Compound & Symmetry & Method & Nearest neighbours (Ti–C) [Å] & Nearest neighbours (Ti–Si) [Å] & Nearest neighbours (Ti–Au) [Å] \\
\hline
Ti4AuSiC2 & P-6m2 & r2SCAN meta-GGA & 2.10 & 2.69 & 2.86 \\